{"compound": "orthorhombic NiGe (101)", "system": "NSP calculation", "method": "r²SCAN", "work function [eV]": 4.94}
{"compound": "Au₅Ag₃ (221)", "space_group": "Cmmm", "method": "r²SCAN", "work function [eV]": 4.86}
{"compound": "Al₅Mn₂ (101̄0)", "space_group": "P6₃/mmc", "method": "r²SCAN", "work function [eV]": 4.33}
{"compound": "half-Heusler NiTiSb (110)", "method": "r²SCAN", "work function [eV]": 4.33}